Crystal; System; Method; Remark; Core-level C 1s binding energy (from the vacuum level of the adsorbate-free surface, calibrated to one measured line) [eV]
α-cristobalite SiO2(101) with 4.9 single silanols per nm²; "C atom (bonded to 3 H and C; one of 6 alike) of intact adsorbed Ga(iPr)3, coverage 0.61 per nm²"; HSE06 ΔSCF on r2SCAN+rVV10 geometries; its lab check passed, but had no case like this; 289.39
hydroxylated monoclinic HfO2(-111), with 2.3 terminal OH and 2.3 bridging OH per nm²; "C atom (in a molecule with no bond to the surface; bonded to 3 C and Ru; one of 2 alike) of intact adsorbed Ru(EtCp)2, coverage 0.76 per nm²"; HSE06 ΔSCF on r2SCAN+rVV10 geometries; its lab check passed, but had no case like this; 289.84